Simulation summary

clean Ge(100)-p(2×2) surface with asymmetric dimers, surface Ge atom (bonded to 3 Ge, and to N of the adsorbate; 0.7 Å below the adsorbate-free surface's top heavy atom) beside intact adsorbed aniline, adsorption density 0.78 nm⁻² | r²SCAN ΔSCF on r²SCAN+rVV10 geometries (remark: a 3p hole stands in for the 3d one) | Ge 3d5/2 core ionization energy (relative to the vacuum level of the surface with no adsorbate, calibrated using one experimental peak) 34.20 eV | Ge 3d5/2 binding energy shift relative to the substrate peak 0.41 eV | initial-state contribution to the Ge 3d5/2 core-level shift relative to the substrate peak 0.30 eV | relaxation contribution to the Ge 3d5/2 chemical shift with respect to the substrate peak 0.11 eV
Si0.5Ge0.5(100)-(2×1), with one H on each dimer atom, surface Ge atom (bonded to H and 2 Ge, and to C of the adsorbate; 0.1 Å above the adsorbate-free surface's top heavy atom) beside reacted CF2 (inserted into a surface Ge-Si bond), coverage 0.82 per nm² | PBEsol ΔSCF on r²SCAN+rVV10 geometries (remark: one random arrangement of the alloy; a 3p hole stands in for the 3d one; other products may be lower) | Ge 3d5/2 core ionization energy (relative to the vacuum level of the surface with no adsorbate, calibrated using one experimental peak) 34.07 eV | Ge 3d5/2 binding energy shift relative to the substrate peak 0.38 eV